HSE06 predicts that Al on Hf's site next to Si on Hf's site in monoclinic HfO2 [P21/c] (charge 0, spin 1/2, about C1 symmetry, nucleus: Hf with 7 O at 2.05 to 2.20 Å, 2.2 Å from the atom with the most spin) (remark: a lower, rearranged state exists; the isotropic part lacks core polarization) has a ¹⁷⁷Hf principal hyperfine coupling constant (smallest in magnitude) of -17.1 MHz, a principal component of A(¹⁷⁷Hf) with the second-largest magnitude of -17.7 MHz and a ¹⁷⁷Hf A-tensor eigenvalue of largest magnitude of -20.2 MHz.